First-principles data

## InZr4S8 (indium zirconium sulfide) in F-43m
HSE06 results
largest unsigned sphere-projected magnetic moment among zirconium sites: 0.22 Bohr magnetons